* Ga2O3 (amorphous), Ga atom (neighbours O at 1.87, 1.88, 2.09 and 2.10 Å; H at 1.62 Å; nearest metal Ga at 3.03 Å; 1.62 Å from the defect) at an O vacancy holding two H (charge 0; as two H on metals; the missing O was bonded to 3 Ga; nearest metals Ga at 1.8 Å, Ga at 1.8 Å, Ga at 2.5 Å, Ga at 3.1 Å and Ga at 3.5 Å): r2SCAN (remark: such values missed their lab check; a learned potential made the glass; the sign means little, as η is near 1) quadrupole interaction constant C_Q of the ⁷¹Ga nucleus 15.8 MHz, EFG tensor asymmetry 0.96
* O3≡Ge• dangling bond near the GeO2/Ge(001) interface, 3.7 Å into the amorphous GeO2 from interface 2, total charge 0, reaction: Ge-H + H′2 → Ge-H′ + HH′: HSE06 (remark: one path at one site in one model; not checked against measurements) IS energy vs. isolated neutral passivated site + H2(g) -0.01 eV, transition-state energy relative to the isolated neutral passivated site and gas-phase H2 3.25 eV
* the gas-phase reaction CH2CHCHCO → CH2CHCH + CO: r²SCAN+rVV10//PBE0-D3(BJ) (remark: not checked against measurements; a species has a lower, rearranged form) ΔrH(298 K) 278.7 kJ/mol
* β-Si3N4 [P63/m, hexagonal], O interstitial (O_i), charge -1, spin 1/2, about Cs symmetry, nucleus: N with 3 Si at 1.74 to 1.75 Å, 2.5 Å from the atom with the most spin: r²SCAN on HSE06 geometries (remark: this charge is never the stable one) quadrupolar coupling constant CQ for nitrogen-14 -2.29 MHz, site spin magnetisation (Voronoi-cell integration) 0.068 electrons
* 6-fold site of α-AlF3(01-12), ligand transfer F* + AlCl(CH3)2 → Cl* + AlF(CH3)2, which hands Cl to a top Al atom (originally bonded to 6 F), 1.92 nm² cell: r²SCAN+rVV10 ZPE(TS) − ZPE(adsorbed state) -0.01 eV, zero-point vibrational energy correction to the TS energy, with separated reactants as the zero of energy 0.05 eV, zero-point correction to the adsorption energy before reaction 0.06 eV, zero-point vibrational energy correction to the overall reaction energy, separated reactants to separated products -0.01 eV
* amorphous phase of TiO2, reaction Ti-O + H2O → Ti-OH + H-O of one molecule with one Ti-O bond, at one 1.82 Å bond picked for a low product, with the attacked Ti bonded to 5 O, and the leaving O to 2 Ti at an angle of 146° to the bond: rev-vdW-DF2 on r²SCAN+rVV10 geometries (remark: barely checked against measurements; a learned potential made the glass; other bonds change too; probably about 0.2 eV too low, to judge by coupled cluster on molecules; the search is unsure in glasses with a metal; the attacked bond doesn't fully break) transition-state energy relative to the gas-phase molecule and pristine glass 0.84 eV, Ea (from the molecule's lowest state next to the bond) 0.35 eV
* aqueous half-reaction [PtCl2(OH)2(H2O)2] + 2 H⁺ + 2 e⁻ ⇌ [PtCl2(H2O)2] + 2 H2O: PBE0-D3(BJ)/SMD//B3LYP-D4 with no outer waters (remark: the same calculation in ωB97M-V/SMD missed its lab check; the method's mean absolute error on like measurements is 0.38 V) standard electrode potential relative to the standard hydrogen electrode (SHE) 1.18 V
* F(ads) on bare Ti(0001), atomic adsorption, coverage 0.84 per nm²: r²SCAN+rVV10 (remark: the slab's magnetism is unchecked; the slab's magnetism is probably much exaggerated) ΔWF on adsorption -0.03 eV, adsorbate spin magnetic moment from Hirshfeld partitioning (absolute value) 0.07 Bohr magnetons
* H-terminated Si(001)-(2×1) apart from the reaction site, with one As atom in the nearest equivalent top-layer site not bonded to the reaction site, reaction SiHCl3(g) → SiHCl2* + Cl* (dissociative adsorption) at the two atoms of one dimer (bare Si and bare Si), no H on As, 2.36 nm² cell: transition-state theory on rev-vdW-DF2//r²SCAN+rVV10 (remark: r2SCAN+rVV10 missed its lab check on barriers) log10 k (s⁻¹) for barrier crossing from the adsorbed state, 800 °C 10.9, log10 k (s⁻¹) for barrier crossing from the adsorbed state, 1000 °C 11.0
* wurtzite AlN co-doped with Mg (6.25% of cation sites) and Mo (2.08% of cation sites), stress-free, one quasi-random Al44Mg3MoN48 cell, single domain: r2SCAN (remark: not checked against measurements) stiffness tensor element c11 381 GPa, stiffness tensor element c12 135 GPa, stiffness tensor element c13 105 GPa, stiffness tensor element c33 337 GPa, stiffness tensor element c44 115 GPa
* pyridine adsorbed on amorphous SiO2 with 4.1 F per nm², coverage 0.69 per nm², intact: r²SCAN+rVV10 (remark: one small patch, and a learned potential made the glass; the surface is metastable, as it has a lower form) surface deformation energy 1.05 eV, distortion energy of the adsorbate, E_dist,ads 0.02 eV, interaction energy between the distorted adsorbate and distorted surface -1.75 eV, Ec^nl contribution to E_ads -0.27 eV
* TiN [Fm-3m, cubic], step along [011] on the (100) surface, unreconstructed, one layer high, from the vicinal (9 -1 1) surface with terraces 13.4 Å wide, lowest-energy edge termination in PBEsol at midway chemical potentials, whose least coordinated atom is N with 3 neighbours, with 0.5 more N atoms per period than the crystal and its terraces would have: PBEsol (remark: the same calculation in r2SCAN+rVV10 missed its lab check) step energy per repeat unit at the midpoint of the pure-element chemical potential limits 1044 meV, ledge energy per unit length at the centre of the chemical potential window set by the pure elements 350.7 meV/Å, ledge energy per edge period in equilibrium with a pure titanium reservoir 2016 meV, ledge energy per edge period in equilibrium with a pure nitrogen reservoir 72 meV
* Al in place of one Ni atom in the top plane of the ferromagnetic Ni(100) surface: rev-vdW-DF2 height of Al relative to the top atomic plane of the clean surface 0.14 angstrom, deviation of the aluminum atom from the regular lattice position 0.14 angstrom, nearest-neighbor Al–Ni distance 2.48 angstrom, Al Bader charge 1.44 e, change in the slab's magnetic moment -2.1 μB, maximum atomic displacement d_max in the host 0.01 angstrom
* CH3CHCHC adsorbate on γ-phase TiAl(110) with Al termination: rev-vdW-DF2 q_ads (Bader) -1.86 e, ΔΦ upon adsorption (1 adsorbate per 1.37 nm²) -0.37 eV, maximum harmonic vibrational wavenumber of the adsorbate 3022 cm^-1
* layered hexagonal phase of GaN containing calcium at 8.33% and tantalum at 4.17% of the cation sites, constrained to stay flat, stress-free, one quasi-random Ga42Ca4Ta2N48 cell: r²SCAN+rVV10 effective number of nearest neighbors of Ga 3.7, average bond distance of Ga to its bonded neighbors 1.961 angstrom, effective number of nearest neighbors of Ca 4.7, average bond distance of Ca to its bonded neighbors 2.273 angstrom, effective number of nearest neighbors of Ta 4.1, average bond distance of Ta to its bonded neighbors 1.979 angstrom
* gaseous WF2(OH)⁺, singlet, cation of: difluoro(hydroxo)tungsten: ωB97X-D3(BJ) (remark: a ground state's spin is unsure) centre-to-ligand W–F distance 1.790 angstrom, W–O separation 1.760 angstrom, θ_F-W-F 119 °, F–W–O interatomic angle 120 °